α-quartz SiO2 [P3221], interstitial Ir, charge +1, spin 1, about C2 symmetry by PBEsol on HSE06 geometries => integrated spin density summed over all Ir sites 1.61 electrons, integrated spin density summed over all O sites 0.38 electrons, integrated spin density summed over all Si sites 0.01 electrons
diamond cubic Si [Fd-3m], interstitial Ir, charge 0, spin 1/2, about Cs symmetry by DD-PBE0 on HSE06 geometries => integrated spin density summed over all Ir sites 0.14 electrons, integrated spin density summed over all Si sites 0.85 electrons